Computed values

## quartz (silica) [P3221], interstitial F atom paired with a substitutional B impurity at the Si site, ground-state structure at each charge state q
hybrid DFT (HSE06) results
remark: the supercell may bias an open shell's anisotropy; not checked against measurements
change in formation energy per unit tensile biaxial strain in the (001) plane for charge state -1 with the Fermi level at the valence band maximum: -15 meV/%
minimum ∂E_form/∂ε over orientations, uniaxial tension along [100] with lateral relaxation, charge state -1, Fermi level at E_v: -23 meV/%
upper limit over orientations of the formation energy vs. tensile strain slope, uniaxial stress along [100], charge -1, Fermi energy at the valence band edge: 3 meV/%

## α-alumina, interstitial O, ground-state structure at each charge state q
DD-r2SCAN results
remark: the supercell may bias an open shell's anisotropy; not checked against measurements
change in formation energy per unit tensile biaxial strain in the (001) plane for charge state +1 with the Fermi level at the valence band maximum: -190 meV/%
minimum ∂E_form/∂ε over orientations, uniaxial tension along [100] with lateral relaxation, charge state +1, Fermi level at E_v: -121 meV/%
upper limit over orientations of the formation energy vs. tensile strain slope, uniaxial stress along [100], charge +1, Fermi energy at the valence band edge: -40 meV/%

## InGaZnO4 [P2/m], Ga on Zn's site next to a vacancy of In, with its cations ordered, in its lowest form at each charge
DD-r2SCAN results
remark: the supercell may bias an open shell's anisotropy; not checked against measurements
change in formation energy per unit tensile biaxial strain in the (001) plane for charge state -1 with the Fermi level at the valence band maximum: 65 meV/%
strain derivative of the defect formation energy under uniaxial tension along [100], charge state -1, Fermi level at the VBM: 46 meV/%

## orthorhombic HfO2 (hafnium oxide) [Pca21], vacancy on the O sublattice paired with a substitutional Ti impurity at the Hf site, ground-state structure at each charge state q
DD-r2SCAN results
remark: the supercell may bias an open shell's anisotropy; not checked against measurements
change in formation energy per unit tensile biaxial strain in the (001) plane for charge state +1 with the Fermi level at the valence band maximum: -5 meV/%
strain derivative of the defect formation energy under uniaxial tension along [100], charge state +1, Fermi level at the VBM: -6 meV/%